Simulation summary

| Formula | Symmetry | Method | Result |
|---|---|---|---|
| tetragonal LaAgIn6 | P4/mmm | r2SCAN meta-GGA | electrons per atom (filled shells, La 5d) 1.9; band centre from the Fermi level (filled shells, La 5d) -2.11 eV; electrons per atom (filled shells, La 4f) 0.2; band centre from the Fermi level (filled shells, La 4f) -1.01 eV; electrons per atom (filled shells, Ag 4d) 9.7; band centre from the Fermi level (filled shells, Ag 4d) -5.61 eV |
| triclinic C17H19ClO | P-1 | r²SCAN+rVV10 | electrons per atom (filled shells, Cl 3p) 5.2; band centre from the valence band top (filled shells, Cl 3p) -2.65 eV |
| rhombohedral Co2Pd3 | R-3m | r2SCAN meta-GGA | electrons per atom (filled shells, Co 3d) 7.7; band centre from the Fermi level (filled shells, Co 3d) -2.83 eV; electrons per atom (filled shells, Pd 4d) 9.3; band centre from the Fermi level (filled shells, Pd 4d) -2.87 eV |
| monoclinic ZrTiPd2 | P21/m | r2SCAN meta-GGA | electrons per atom (filled shells, Zr 4d) 3.0; band centre from the Fermi level (filled shells, Zr 4d) -2.32 eV; electrons per atom (filled shells, Ti 3d) 2.8; band centre from the Fermi level (filled shells, Ti 3d) -1.65 eV; electrons per atom (filled shells, Pd 4d) 9.2; band centre from the Fermi level (filled shells, Pd 4d) -3.82 eV |
| Y5Ge4 | Cmce | r2SCAN meta-GGA | electrons per atom (filled shells, Y 4d) 2.0; band centre from the Fermi level (filled shells, Y 4d) -2.05 eV; electrons per atom (filled shells, Ge 4s) 1.4; band centre from the Fermi level (filled shells, Ge 4s) -8.10 eV; electrons per atom (filled shells, Ge 4p) 3.2; band centre from the Fermi level (filled shells, Ge 4p) -1.92 eV |
| monoclinic PtAuSb | C2/m | r2SCAN meta-GGA | electrons per atom (filled shells, Pt 5d) 9.1; band centre from the Fermi level (filled shells, Pt 5d) -3.40 eV; electrons per atom (filled shells, Au 5d) 9.7; band centre from the Fermi level (filled shells, Au 5d) -4.42 eV; electrons per atom (filled shells, Sb 5s) 1.8; band centre from the Fermi level (filled shells, Sb 5s) -9.51 eV |
| V3InC | Cmcm | r2SCAN meta-GGA | electrons per atom (filled shells, C 2p) 3.3; band centre from the Fermi level (filled shells, C 2p) -4.56 eV |
| orthorhombic TbBS3 | Pna21 | r2SCAN meta-GGA | electrons per atom (filled shells, Tb 5d) 1.7; electrons per atom (filled shells, B 2p) 2.2; electrons per atom (filled shells, S 3p) 4.5; band centre from the valence band top (filled shells, S 3p) -2.42 eV |